DFT results

amorphous InGaZnO4 with a low mass density of 4.75 g cm⁻³, O atom (bonded to 1 In and 2 Ga at 1.86 to 2.16 Å), defect-free, melt-quenched sample 2
functional: r²SCAN
remark: such values missed their lab check; a learned potential made the glass
NQCC C_Q for ¹⁷O: 5.04 MHz
asymmetry η_Q of the quadrupole coupling tensor: 0.48